DFT results

r2SCAN+rVV10 run on ScIn3S6 in I4_1/amd finished: average volume per atom = 23.4 Å³ per atom
r²SCAN run on Sr2La2O5 in P2_1/m finished: average volume per atom = 17.1 Å³ per atom